Computed values

SrCo4Ga8 [I4/mmm]
functional: r²SCAN
net magnetic moment μ: 0.41 μ_B/atom

V5MoCr4 [P4/mmm]
functional: r²SCAN
net magnetic moment μ: 0.00 μ_B/atom

Li5MnI8 [Cmmm]
functional: r²SCAN+U+rVV10
net magnetic moment μ: 0.29 μ_B/atom

Ti6Pd5Cu [Immm]
functional: r²SCAN
net magnetic moment μ: 0.00 μ_B/atom

TaWSe4 [P-6m2]
functional: r²SCAN+rVV10
net magnetic moment μ: 0.12 μ_B/atom

LaCe3Y2N6 [C2/m]
functional: r²SCAN
net magnetic moment μ: 0.00 μ_B/atom

Fe4Al3 [I4/mmm]
functional: r²SCAN
net magnetic moment μ: 0.00 μ_B/atom

LaZr2Co2 [I4/mmm]
functional: r²SCAN
net magnetic moment μ: 0.00 μ_B/atom

Fr2EuH4 [I4/mmm]
functional: r²SCAN+rVV10
net magnetic moment μ: 0.00 μ_B/atom

InZr4S8 [F-43m]
functional: r²SCAN
net magnetic moment μ: 0.00 μ_B/atom

SrYb2(PO4)2·2H2O [C2/m]
functional: r²SCAN
net magnetic moment μ: 0.00 μ_B/atom

CrPd6Pt [P4/mmm]
functional: r²SCAN
net magnetic moment μ: 0.00 μ_B/atom